- gaseous TaMe4⁻, triplet, anion of: tetramethyltantalum: B2GP-PLYP-D3(BJ)//ωB97X-D3(BJ) (remark: the singlet is spin-contaminated, so the true gap is probably about twice this) electronic energy of the singlet relative to the triplet 0.21 eV
- bare Ru(0001), Ru atom (bonded to 7 C, and to 3 Ru of the surface) of intact adsorbed tricarbonyl(2,3-dimethylbutadiene)ruthenium, coverage 0.99 per nm²: r2SCAN ΔSCF on r2SCAN+rVV10 geometries (remark: not checked against measurements; at best metastable, as a reacted form is lower; less sure for a transition metal in a compound) core-level Ru 3d5/2 binding-energy shift (relative to Ru bonded to 7 C in gaseous Ru(dmbd)(CO)3, after adding the adsorbate-free surface's work function) -1.75 eV, initial-state part of the Ru 3d5/2 shift (relative to Ru bonded to 7 C in gaseous Ru(dmbd)(CO)3, after adding the adsorbate-free surface's work function) 0.65 eV, final-state (screening) part of the Ru 3d5/2 shift (relative to Ru bonded to 7 C in gaseous Ru(dmbd)(CO)3, after adding the adsorbate-free surface's work function) -2.40 eV
- AbA-BcB-CbC-BaB-stacked 4-layer WSe2, site letters run upward through the stack, cations lowercase and anions uppercase: rev-vdW-DF2 with spin-orbit coupling (remark: not checked against measurements) mean electrostatic potential at layer 2's atoms minus layer 1's (from the bottom) -41.8 mV, mean electrostatic potential at layer 3's atoms minus layer 2's (from the bottom) -1.9 mV, mean electrostatic potential at layer 4's atoms minus layer 3's (from the bottom) -60.2 mV
- a 3-layer stack of MoSi2N4 in AbBcBbA CaAbAaC AbBcBbA stacking, sites lettered from the bottom, anions in capitals: r2SCAN+rVV10 spacing between the facing atomic planes of layers 1 and 2 (from the bottom) 2.993 Å, spacing between the facing atomic planes of layers 2 and 3 (from the bottom) 2.993 Å
- SiMe2(NMe2)2 adsorbed on α-cristobalite SiO2(101) with 2.4 OSiMe3 and 2.4 OH per nm², molecular adsorption, coverage 0.61 nm⁻²: r2SCAN+rVV10 (remark: one of several forms of this termination) net Bader charge on the adsorbate 0.07 e, vacuum level shift on adsorption -0.19 eV
- low-density non-crystalline InGaZnO4 (mass density 5.53 g/cm³), O atom (bonded to 2 In and 1 Ga at 1.88 to 2.09 Å), quenched, defect-free, sample ID 6: LAK on r2SCAN geometries (remark: such values missed their lab check; a learned potential made the glass) quadrupole coupling C_Q of ¹⁷O 4.72 MHz
- hydroxylated monoclinic HfO2(-111), with 2.3 terminal OH and 2.3 bridging OH per nm², band of the C-N stretch of NH bonded to C and Hf (mixed with the bend of CH bonded to two C; one mode per cell) at the reacting site after the step OH* + aniline → NHPh* + H2O, 1.3 nm² cell: DFT (PBEsol) (remark: the product may have lower forms) mean length of the stretching bonds 1.394 Å
- orthorhombic ZrAl (Cmcm), Zr interstitial: PBEsol + transition-state theory with r2SCAN vibrations (remark: the same calculation in r2SCAN missed its lab check on diffusion in compounds; its lowest form is Zr on Al's site plus Al interstitial) log10 of the defect's own diffusion coefficient in cm²/s at 300 °C (along a) -11.8
- polar orthorhombic (Pca21) ZrO2 with Ce on 18.8% of the cation sites, stress-free, one quasi-random Zr26Ce6O64 cell, uniform polarization reversal through the tetragonal structure: r2SCAN+rVV10 (remark: this method missed its lab check; real films switch at far lower fields) intrinsic coercive field from the path's steepest slope (forward) 4.9 MV/cm, intrinsic coercive field from the path's steepest slope (backward) 5.0 MV/cm
- CoCl2(10-14), reaction Co* + 2 Cl* + 2 HI(g) → Co vacancy + CoI2(g) + 2 HCl(g) at a top Co atom (originally bonded to 5 Cl), 1.49 nm² cell: RPBE//r2SCAN+rVV10 (remark: r2SCAN+rVV10 missed its lab check on which materials etch) overall reaction energy per atom removed 0.44 eV
- gas-phase reaction Os(CO)5 → Os(CO)4 + CO: ωB97M-V//PBE0-D3(BJ) (remark: this method missed its lab check; may be wrong, to judge by measurements) bond dissociation enthalpy at 298 K 179.9 kJ/mol, Gibbs energy of reaction at 298 K and 1 bar 133 kJ/mol, Gibbs energy of reaction at 500 K and 1 bar 100 kJ/mol, Gibbs energy of reaction at 700 K and 1 bar 67 kJ/mol
- stepped Ir(211) with one Ir atom at a depth of 0.7 Å replaced by Mg: BEEF-vdW on rescaled rev-vdW-DF2 geometries (remark: the same calculation in rev-vdW-DF2 missed its lab check on pure metals) substitution energy (Mg taken from solid Mg, Ir returned to solid Ir) -1.51 eV, segregation energy (from the like site 4.6 Å deep, negative if this site is favored) -1.01 eV
- dissociation of adsorbed TaI2 into TaI* and I* on Al-terminated Al3Ta(110): RPBE//rev-vdW-DF2 (remark: this method puts whole depositions too far uphill) reaction energy (each species adsorbed separately) 0.42 eV
- pair of neutral H and In atoms in vacuum, zero of energy at infinitely separated atoms, lowest electronic state obtained: scalar-relativistic LDA (remark: not checked against measurements) interaction energy (0.6 Å apart) 64.18 eV, interaction energy (0.7 Å apart) 38.33 eV, interaction energy (0.8 Å apart) 23.30 eV, interaction energy (0.9 Å apart) 13.96 eV, interaction energy (1 Å apart) 7.906 eV, interaction energy (1.1 Å apart) 3.910 eV
- (0001) face of beta-Si3N4 carrying 6.0 NH2 sites and 6.0 NH sites per nm², band of the symmetric Si-N stretch of NH bonded to two Si (mixed with the rock of CH3 bonded to Si; symmetric Si-C stretch of CH3 bonded to Si; one mode per cell) at the reacting site after the step N-H* + SiMe2(NMe2)2 → N-SiMe2(NMe2)* + HNMe2, 1.5 nm² per periodic cell: r2SCAN+rVV10 (remark: such values missed their lab check in r2SCAN+rVV10; the product may have lower forms; less sure, as it couples to atoms that were held) harmonic wavenumber 703 cm-1
- added Ir atom in a-Ru72B28, optimized from starting points in the largest free-volume pockets, avg. over sites: DFT (r2SCAN) (remark: a learned potential made the glass) Bader charge of Ir (at the easiest hop's saddle) -0.50 e, Bader volume of Ir (at the easiest hop's saddle) 16.0 Å³, magnetic moment of Ir (at the easiest hop's saddle) 0.0 μB, distance from Ir to its nearest atom (at the easiest hop's saddle) 2.06 Å
- B in an interstitial site at the Si-terminated CoSi2(111)–Ru(0001) coincidence boundary, lowest-energy interstitial configuration, solute areal density 1/(0.86 nm²), 7-to-13 surface-cell match at 5.2° rotation, Ru strained 2% and 2% to fit: DFT (r2SCAN) (remark: not checked against measurements; an idealized interface, with no sites tried inside the Ru) segregation energy from an interstitial site in bulk CoSi2 (negative if bound) -2.73 eV
- β-gallia (C2/m), O interstitial, net charge -2 e: DFT (r2SCAN) (remark: such values missed their lab check) initial-state O 1s binding-energy shift from the perfect crystal (one atom 0.0 Å from the defect's centre) -2.08 eV, initial-state O 1s binding-energy shift from the perfect crystal (mean over 2 atoms 2.4 Å from the defect's centre, the lower in value of 2 sorts there) -1.36 eV, initial-state O 1s binding-energy shift from the perfect crystal (one atom 2.4 Å from the defect's centre, the higher in value of 2 sorts there) -0.93 eV, initial-state O 1s binding-energy shift from the perfect crystal (one atom 2.7 Å from the defect's centre, the lower in value of 2 sorts there) -1.06 eV, initial-state O 1s binding-energy shift from the perfect crystal (one atom 2.7 Å from the defect's centre, the higher in value of 2 sorts there) -0.68 eV, initial-state O 1s binding-energy shift from the perfect crystal (mean over 2 atoms 2.8 Å from the defect's centre) -0.64 eV
- Ga-doped m-Hf0.5Zr0.5O2 (P21/c), 12.5 cat% Ga, with 3.12% compensating O vacancies, lattice-matched to the polar phase's (111) plane under +2% biaxial strain, own minimum-energy orientation, cation disorder from a single Hf14Zr14Ga4O62 SQS: DFT (LDA) (remark: not checked against measurements) mean static permittivity (at fixed strain) 19.2, static permittivity normal to the film (at fixed strain, with its long axis at about 55° to the film's normal, its twofold axis at about 55° to the film's normal and the normal within its obtuse angle) 19.6, mean optical permittivity 5.17, lowest principal static permittivity (at fixed strain) 17.3, middle principal static permittivity (at fixed strain) 19.8, highest principal static permittivity (at fixed strain) 20.6
- gas-phase reaction Si(SiH3)Cl3 → Si(SiH3)Cl2 + Cl: r2SCAN-D4//PBE0-D3(BJ) bond dissociation enthalpy at 298 K 437.3 kJ/mol
- MgO (Fm-3m), recoiling O atom, bonded to 6 Mg, 184-atom cell at 0 K, kicked along [-0.24 -0.73 1], 37° from pointing at a bonded neighbour, on a line that passes 0.7 Å from the O atom 2.9 Å ahead, one trajectory after a recoil of 24.8 eV: r2SCAN molecular dynamics distance of the struck atom from its site (at 29.05 fs) 2.87 Å, distance of the struck atom from its site (at 41.08 fs) 3.18 Å, distance of the struck atom from its site (at 63.23 fs) 3.30 Å, distance of the struck atom from its site (at 92.86 fs) 2.94 Å, distance of the struck atom from its site (at 141.38 fs) 2.62 Å, distance of the struck atom from its site (at 208.5 fs) 2.60 Å
- Cu substituting for one Si atom at a depth of 1.9 Å in Co/Si-terminated CoSi2(110): rev-vdW-DF2 (remark: this method missed its lab check on pure metals) substitution energy (Cu taken from solid Cu, Si returned to solid Si) 1.51 eV, segregation energy (from the like site 3.8 Å deep, negative if this site is favored) 0.13 eV
- reaction 20 CoSi2(s) + Co(iPr-amd)2(g) → Si3N4(s) + 21 CoSi(s) + 16 SiC(s) + 17 H2(g), iPr-amd: N,N'-diisopropylacetamidinate: r2SCAN+rVV10//rev-vdW-DF2 (remark: this method missed its lab check, putting depositions too far uphill) electronic reaction energy -9.68 eV, reaction free energy with each gas at 1 bar (200 °C) -20.98 eV, reaction free energy with each gas at 1 bar (300 °C) -22.57 eV, reaction free energy with each gas at 1 bar (400 °C) -24.15 eV
- Si(100)-(2×1):H with one H bonded to each Si of every dimer, band of the antisymmetric deformation of CH3 bonded to C (mixed with the scissor of CH2 bonded to C and N; antisymmetric deformation of CH3 bonded to N; 7 modes per cell) at the reacting site after the step Si-H* + Hf(NEtMe)4 → Si-Hf(NEtMe)3* + HNEtMe, 1.2 nm² per periodic cell: rev-vdW-DF2 (remark: the product may have lower forms) harmonic wavenumber (intensity-weighted mean) 1429 cm-1